the gas-phase ligand exchange ZrCl4 + BBr3 → ZrBrCl3 + BBr2Cl / ωB97X-D3(BJ) / Zr-Cl distance (reacting bond in the first reactant): 2.31 Å / Zr-Cl Mayer bond order (reacting bond in the first reactant): 1.12 / Hirshfeld charge on the Zr in the first reactant: 0.63 e / B-Br distance (reacting bond in the second reactant): 1.89 Å / B-Br Mayer bond order (reacting bond in the second reactant): 1.38 / Hirshfeld charge on the B in the second reactant: 0.09 e